Simulation summary

According to HSE, orthorhombic strontium selenogallate (Ama2, no. 40) has a calculated band gap of 3.0 eV.
At the r²SCAN level, orthorhombic CaPdH2 (Pmma, no. 51) shows a calculated band gap of 0.0 eV.
According to r2SCAN+rVV10, monoclinic CsBiSe2 (C2/c, no. 15) has a calculated band gap of 1.7 eV.
At the HSE level, tetragonal LiLaTa2O7 (I-4m2, no. 119) shows a calculated band gap of 3.9 eV.
At the r2SCAN+rVV10 level, rhombohedral KNi3TlS2 (R-3m, no. 166) shows a calculated band gap of 0.0 eV.
According to r2SCAN+rVV10, triclinic K3Ti3I14 (P-1, no. 2) has a calculated band gap of 0.6 eV.
At the r²SCAN level, monoclinic NiGaO(AsO4) (C2/c, no. 15) shows a calculated band gap of 2.2 eV.
At the HSE level, CsFe2TeSe2 (Cmcm) shows a calculated band gap of 1.7 eV.
At the r2SCAN+U level, triclinic V2O3F3 (P1, no. 1) shows a calculated band gap of 1.5 eV.
According to r2SCANh, orthorhombic Ag2SiS3 (Cmc2_1, no. 36) has a calculated band gap of 2.4 eV.
According to HSE, trigonal Ca2SnBr6 (P-3m1, no. 164) has a calculated band gap of 3.0 eV.
At the HSE level, tetragonal Sr2Bi (I4/mmm, no. 139) shows a calculated band gap of 0.0 eV.
At the HSE level, rhombohedral TiVF6 (R-3, no. 148) shows a calculated band gap of 1.0 eV.
At the HSEsol level, rhombohedral Cu2Mg2Se2S (R3m, no. 160) shows a calculated band gap of 2.1 eV.
At the HSEsol level, monoclinic CdSi2S5 (C2, no. 5) shows a calculated band gap of 3.4 eV.
At the r²SCAN level, monoclinic Rb3NaHf2S6 (C2/m, no. 12) shows a calculated band gap of 2.7 eV.
According to DD-r2SCANH with spin-orbit coupling, monoclinic lithium tetrafluoroaurate (P2_1/c, no. 14) has a calculated band gap of 6.8 eV.
According to HSE, monoclinic Bi2Ir3AsS3 (C2, no. 5) has a calculated band gap of 1.3 eV.
According to r²SCAN, monoclinic LaY2GaO6 (P2_1, no. 4) has a calculated band gap of 5.1 eV.
At the HSE level, Al2Si2O7 (P-1) shows a calculated band gap of 7.0 eV.
At the HSE level, orthorhombic Tl2Zn3Se4 (C222, no. 21) shows a calculated band gap of 1.9 eV.
At the HSE level, VMoS2Br2 (Imm2) shows a calculated band gap of 1.2 eV.
According to HSE, trigonal CsBaAlF6 (P3m1, no. 156) has a calculated band gap of 8.7 eV.
According to HSE, tetragonal lutetium oxyfluoride (P4/nmm, no. 129) has a calculated band gap of 6.2 eV.